PBEsol gives the (100) face of Sb2SnZn2 (I4cm, tetragonal) (slab thickness = 4.2 Å) a calculated energy gap of 0.00 eV.